DFT results

aqueous conversion of [MoOF3(OH)(H2O)]⁻ (distorted octahedral, doublet) to [MoOF3(OH)]⁻ (trigonal bipyramidal, doublet), balanced by liquid water by PBE0-D3(BJ)/SMD//B3LYP-D4 with no outer waters (remark: not checked against measurements) => standard Gibbs energy change at 25 °C -10.0 kJ/mol
the aqueous conversion of [PbCl2(H2O)] (trigonal pyramidal, singlet) to [PbCl2(H2O)2] (seesaw, singlet), balanced by liquid water by ωB97M-V/SMD//B3LYP-D4 with 12 explicit outer waters and a learned potential's vibrations (remark: not checked against measurements; unsure by about 10 kJ/mol) => standard Gibbs energy change at 25 °C 6.0 kJ/mol